First-principles data

WC predicts that LaCu2B2C [I4/mmm] has a formation energy of -0.25 eV atom⁻¹.
LAK gives Ca2TiPtO6 [I4/m] (remark: doubtful: it includes the strain energy of another functional's geometry) a formation energy of -2.62 eV atom⁻¹.
MACE-MPA-0 (machine-learned potential) gives intermetallic Rh2Ni2MgIn3 [Fmmm] a formation energy of -0.32 eV atom⁻¹.
PBEsol predicts that the tantalum niobium carbide TaNb2C2 [P4/mbm] has a formation energy of -0.26 eV atom⁻¹.
r2SCAN gives TaRhCo [P63/mmc] a formation energy of -0.32 eV atom⁻¹.
r2SCAN gives ZnMg5S3Se3 [R3] a formation energy of -1.44 eV atom⁻¹.
PBEsol gives titanium(IV) selenide [P21/c] a formation energy of -0.99 eV atom⁻¹.
RPA@r2SCAN predicts that NbTaGe3As [Cm] has a formation energy of -0.11 eV atom⁻¹.